Calculated properties

| crystal | case | theory | remark | result |
|---|---|---|---|---|
| N-substituted anatase TiO₂ with 2 of the O atoms replaced and 1 removed in every 8 formula units | lowest arrangement found, stress-free, space group C2/m, the ideal anatase cell's axes a ≤ b | r²SCAN+rVV10 | not checked against measurements | length of lattice vector a 3.718 Å; b lattice parameter 3.880 Å; c 9.866 Å; volume per formula unit 35.55 Å³; maximum angular distortion of the unit cell from 90° 2.1 degrees |
| F on O's site in amorphous In-Ga-Zn oxide (In:Ga:Zn = 4:1:1) | at an O site originally bonded to Ga at 1.85 Å, Ga at 1.87 Å, In at 2.13 Å | HSE06 (relaxed in HSE06) | a learned potential made the glass; not checked against measurements; one site in one model; includes a lasting rearrangement of the glass | trap depth Ec − Et (+/-) -1.63 eV |